β-Si3N4(0001) with 6.0 NH2 and 6.0 NH per nm², reaction N-BCl2* + N2H4 → N-BCl(NHNH2)* + HCl (co-reactant's ligand exchange; following N-H* + BCl3 → N-BCl2* + HCl; the grafted B is bonded to one NH of the surface), 1.50 nm² cell by r²SCAN+rVV10 -> d(B-N) of the new bond, product 1.41 angstrom
polar orthorhombic (Pca21) HfO2 with Al on 6.25% of the cation sites and compensating vacancies on 1.56% of the O sites, (111) film at -2% biaxial strain, one quasi-random Hf30Al2O63 cell, uniform polarization reversal with oxygen crossing the cation planes, through Pbcm by r²SCAN+rVV10 (remark: this method missed its lab check; the polar phase is strongly distorted; real films switch at far lower fields) -> intrinsic coercive field from max. dE/dP along the path, forward switching 18.7 MV/cm, intrinsic coercive field from max. dE/dP along the path, backward switching 14.5 MV/cm
zinc blende Al0.83Sc0.17N doped with 2.08% Lu on the cation sites, cell and ions relaxed to zero stress, single Al39Sc8LuN48 SQS cell by DFT (LDA) (remark: not checked against measurements) -> unit-cell dimension a 4.434 angstrom
InGaZnO4 in P2/m, W on In's site next to a vacancy of In, Ga and Zn ordered in rows, charge +2, spin 1, on the In site with 6 O at a mean 2.19 Å and the In site with 6 O at a mean 2.19 Å, about C2 symmetry, nucleus: W with 6 O at 1.80 to 2.07 Å, part of the defect, 5.2 Å from the atom with the most spin by r²SCAN on HSE06 geometries -> spin-up minus spin-down electron count in the atom's Voronoi cell -0.001 electrons
an adlayer of CH3O on N-terminated ε-TaN(10-11), 1.12 nm² cell by RPBE//rev-vdW-DF2 (remark: not checked against measurements) -> adsorbate formation energy, averaged over all adsorbates at 0.9/nm², with respect to CH4(g), H2O(g) and H2(g) -0.30 eV, adsorbate formation energy, averaged over all adsorbates at 1.8/nm², with respect to CH4(g), H2O(g) and H2(g) -0.40 eV, adsorbate formation energy, averaged over all adsorbates at 3.6/nm², with respect to CH4(g), H2O(g) and H2(g) -0.38 eV, adsorbate formation energy, averaged over all adsorbates at 5.4/nm², with respect to CH4(g), H2O(g) and H2(g) -0.19 eV, adsorbate formation energy, averaged over all adsorbates at 6.3/nm², with respect to CH4(g), H2O(g) and H2(g) -0.05 eV, adsorbate formation energy, averaged over all adsorbates at 7.1/nm², with respect to CH4(g), H2O(g) and H2(g) 0.06 eV
gas-phase ion-pair formation e⁻ + ZnMeF → ZnMe⁺ + F⁻ + e⁻ by PBE0-D3(BJ)//ωB97X-D3(BJ) (remark: not checked against measurements) -> thermodynamic threshold (T = 0 K) 9.44 eV
MgCp2 adsorbed on hydroxylated wurtzite ZnO(10-10), with 3.0 terminal OH, 3.0 bridging OH and 3.0 H2O per nm², coverage 0.75 per nm², intact by r²SCAN+rVV10 (remark: partly dissociated, with a bond stretched by over 18%; the gap nearly closes, so it's sensitive to the cell and method; a bond of the surface opens) -> shortest bond length between an Mg atom of the adsorbate and an O atom of the surface 1.95 angstrom, largest change in Mg–C bond distance upon adsorption 1.074 angstrom, largest change in C–C bond distance upon adsorption -0.016 angstrom
bare alpha-Al2O3 (0001), surface Al atom (bonded to 3 O, and to Cl of the adsorbate; 0.3 Å above the adsorbate-free surface's top heavy atom) beside intact adsorbed SiHCl3, coverage 0.73 × 10¹⁴ cm⁻² by HSE06 ΔSCF on r²SCAN+rVV10 geometries (remark: its lab check passed, but had no case like this; at best metastable, as a reacted form is lower; a bond of the surface opens) -> Al 2p3/2 BE shift from the substrate signal -0.10 eV
pristine RuAl(110), C atom (bonded to 2 H and 2 C; one of 2 alike) of intact adsorbed BuSH, coverage 1.00 × 10¹⁴ cm⁻² by RPBE ΔSCF on r²SCAN+rVV10 geometries (remark: not checked against measurements; at best metastable, as a reacted form is lower; the hole is probably overscreened in this small cell; a charge-transfer final state, so the main line may lie higher) -> core-level C 1s binding-energy shift (relative to C bonded to 2 H and 2 C in gaseous BuSH, 1.52 and 1.53 Å from its heavy neighbours, after adding the adsorbate-free surface's work function) -0.61 eV
w-AlN with Ca at 18.8% of the metal sites and charge-balancing vacancies at 6.25% of the N sites, cell and ions relaxed to zero stress, single Al39Ca9N45 SQS cell by DFT (r2SCAN) (remark: the same calculation in r2SCAN+rVV10 missed its lab check) -> k_t² 4.9 %
gaseous Fe(CO)3(NMe3), name: tricarbonyl(trimethylamine)iron by binary-encounter-Bethe (BEB) theory on Hartree-Fock orbitals with an ωB97M-V threshold (remark: not checked against measurements; Hartree-Fock's electronic state may differ from DFT's) -> total cross section for ionization by electron impact at 8 eV 0.332 Å², total cross section for ionization by electron impact at 10 eV 0.913 Å², total cross section for ionization by electron impact at 12 eV 1.41 Å², total cross section for ionization by electron impact at 15 eV 2.23 Å², total cross section for ionization by electron impact at 20 eV 5.32 Å², total cross section for ionization by electron impact at 30 eV 11.7 Å²
gaseous IrOBr4, name: tetrabromooxoiridium by ωB97M-V//ωB97X-D3(BJ) -> Br(4p) character of the attached electron's orbital at the anion's equilibrium geometry 40 %, Ir(5d) character of the attached electron's orbital at the anion's equilibrium geometry 40 %, O(2p) character of the attached electron's orbital at the anion's equilibrium geometry 18 %, rms radius of the anion orbital holding the extra electron after geometry relaxation 2.0 angstrom
monoclinic P21/c Hf0.5Zr0.5O2 co-doped with Ca (6.25%) and W (6.25%) on the cation sublattice, cell and ions relaxed to zero stress, single Hf14Zr14Ca2W2O64 SQS cell by hybrid DFT (HSE06) (remark: not checked against measurements) -> average high-frequency dielectric constant ε∞ 4.43
bare monoclinic HfO2(-111), ligand transfer O* + PCl3 → O-PCl2* + Cl*, which hands Cl to a top Hf atom (originally bonded to 6 O), 1.31 nm² cell by r²SCAN+rVV10 (remark: not checked against measurements) -> energy of adsorption before the reaction step (negative if bound) -1.12 eV
HF-induced Si–O scission of Si(NH2)3-OSiH3 (SiON cluster model) in water, 3 additional explicit H₂O, etchant at 1 mol L⁻¹, associative reaction path by ωB97M-V/SMD//B3LYP-D4 (remark: this method missed its lab check) -> G(INT3, adduct) − G(separated reactants) at 25 °C -64.3 kJ/mol, G_rel of the 4th TS (Si–O bond-breaking step, 25 °C, separated reactants as reference) 2.8 kJ/mol, G_rel of the product complex (25 °C, reference: infinitely separated reactants) -66.0 kJ/mol
amorphous indium-zinc oxide (5:1 In:Zn), In atom (with a share of the trapped electrons; neighbours O at 2.08, 2.20, 2.21 and 2.28 Å; nearest metal Zn at 2.98 Å; 2.12 Å from the defect) at an O vacancy (charge 0; the missing O was bonded to 4 In; nearest metals In at 2.0 Å, In at 2.1 Å, In at 2.3 Å, In at 2.4 Å and In at 3.5 Å) by DFT (r2SCAN) (remark: such values missed their lab check, which had only other elements; a learned potential made the glass; it may ionize in a larger cell) -> QCC C_Q for In-115 -144 MHz, η (EFG) 0.54
gas-phase reaction ZnBr2 + H2S → ZnBr(SH) + HBr by r²SCAN-D4//PBE0-D3(BJ) (remark: not checked against measurements) -> molar enthalpy of reaction, Δ_rH_m, at 298 K 43.8 kJ/mol
the reaction SiH4* + Cl* → SiH3* + HCl* on Cu(111) by harmonic transition-state theory on rev-vdW-DF2 (remark: this method missed its lab check on barriers) -> log10 of the forward reaction rate per site in s⁻¹ at unit coverages and 200 °C 4.6, log10 of the forward reaction rate per site in s⁻¹ at unit coverages and 300 °C 6.0, log10 of the forward reaction rate per site in s⁻¹ at unit coverages and 400 °C 7.1, log10(k_rev/s⁻¹) at 300 °C, per site at unit coverages 9.5
oxygen vacancy in amorphous indium–gallium–zinc oxide (In:Ga:Zn atomic ratio 1:4:1), model 5 (174 atoms/cell), Fermi level at EC, reservoir ½O2 by DFT (r2SCAN) (remark: a learned potential made the glass; not checked against measurements) -> E_form (q = +2, most stable site) 2.42 eV, E_form (q = 0, most stable site) 2.32 eV
gas-phase reaction SnMe3(OEt) → SnHMe3 + MeCHO by transition-state theory on r²SCAN-D4//PBE0-D3(BJ) (remark: not checked against measurements) -> log10 of the HPL rate constant k∞ in s⁻¹ at 200 °C -7.7, log10 of the HPL rate constant k∞ in s⁻¹ at 300 °C -4.0, log10 of the HPL rate constant k∞ in s⁻¹ at 400 °C -1.4
interstitial Na solute atom in hydrogen-containing amorphous silicon nitride (SiN:H, 20% H), q = +1 e, Fermi level in mid-gap, arithmetic mean over the global-minimum sites of the cells by HSE06 on r²SCAN geometries (remark: not checked against measurements; the glass is a bond-switching model; the guest binds to a flaw of the glass in some cells) -> solution energy relative to an isolated Na atom -2.11 eV
amorphous indium gallium zinc oxide with an atomic ratio of In:Ga:Zn = 1:2:1, O atom (neighbours Ga at 1.85 Å (which has 4 O), Zn at 1.90 Å (4 O), Zn at 1.97 Å (5 O)), undefected host, quenched structure no. 3, broadening width 1 eV, energies corrected to reproduce the experimental peak in ZnO by r²SCAN with half a core hole (remark: not checked against measurements; a learned potential made the glass) -> peak absorption cross section at the oxygen K edge (1st peak out of 2) 1.27 Mb, O K-edge XAS peak cross-section (peak 2 of 2) 0.76 Mb
aqueous cleavage of the Ti-N bond of Ti(NH2)3-NHTi(NH2)3 (a cluster model of a nitrogen-rich nitride of Ti) by water, hydrolysis in pure water, 3 additional explicit water molecules by ωB97M-V/C-PCM//B3LYP-D4 (remark: this method missed its lab check; the change with temperature is unreliable; the metal has fewer neighbors than in many solids, so may react far more easily than its film; the metal may hold too few waters; ωB97M-V's barriers on metals are below measured ones; forms with a further bridge, which can be much lower, were left out) -> base-10 logarithm of the per-bond Eyring rate (s⁻¹) in neat water at 80 °C 7.6, base-10 logarithm of the per-bond Eyring rate (s⁻¹) in neat water at 160 °C 8.5
the aqueous cleavage of the Ti-O bond of Ti(OH)3-OTi(OH)3 (a cluster model of TiO2) by HF with H3O⁺, 3 further explicit waters, etchant at 1 mol/L, its parts already together, a path on which the metal first binds the new group by ωB97M-V/SMD//B3LYP-D4 (remark: this method missed its lab check; includes the metal's uptake of water; the metal may hold too few waters; forms with a further bridge, which can be much lower, were left out) -> electronic energy ΔE of the prereaction complex referenced to the free reactants -120.1 kJ/mol, electronic energy of TS1 (Ti–F bond formation and H transfer) relative to the separated reactants -108.3 kJ/mol, first-intermediate electronic energy (after the metal binds a new group other than water, before bond cleavage) referenced to the reactants at infinite separation -159.6 kJ/mol, electronic energy of TS2 (H transfer) relative to the separated reactants -113.2 kJ/mol, relative electronic energy of intermediate 2 with the bond uncleaved and a new ligand other than water at the metal center (separated reactants = 0) -128.6 kJ/mol, ΔE(TS3, Ti–O cleavage) relative to isolated reactants -101.1 kJ/mol